{"formula": "15R-SiAlON (Al4SiO2N4)", "sg": "R3m, No. 160", "xc": "r2SCAN", "average volume per atom [Å³ per atom]": 9.6}
{"formula": "ordered K0.5Na0.5Mo3Se3", "sg": "P-6, No. 174", "xc": "r2SCAN", "average volume per atom [Å³ per atom]": 22.5}